Al$_{2}$PdSe$_{4}$ [I-42m]
functional: rMS-RPBEl
formation energy per atom: -0.50 eV atom⁻¹

ordered GaP$_{0.5}$As$_{0.5}$ [P3m1], biaxially strained by +0.5% in the (0001) plane
functional: GGA-PBEsol
atomic volume: 21.5 Å³/atom

Sr$_{2}$TeI$_{2}$ [R-3m]
functional: LDA
electron effective mass: 0.58 m₀

TaTiBa$_{2}$O$_{6}$ [P4/mmm], at the lattice parameters of Ba$_{2}$AlTaO$_{6}$
functional: GGA-PBEsol
average DOS within approximately ±0.2 eV of the Fermi level: 0.198 states/eV per atom

CrHfSi$_{2}$C$_{4}$ [P3m1]
functional: vdW-DF-cx
highest spin magnetic moment among all atomic sites: 1.843 μ_B

BiIn$_{6}$SbTe$_{4}$ [C2/m]
functional: GGA-PBEsol
formation energy per atom: -0.19 eV atom⁻¹

ordered GeZr$_{0.5}$Ti$_{0.5}$O$_{4}$ [Imm2]
functional: HISS
calculated minimum vertical band gap: 4.323 eV

CaF$_{2}$ [Fm-3m], -1.5% strain applied along the [111] axis
functional: HSE12s
calculated minimum vertical band gap: 10.23 eV
lab value: unstrained CaF2 (fluorite, Fm-3m): smallest direct gap 11.7 eV (single crystal, Γ15-Γ1 interband transition, above exciton peak, reflection spectra)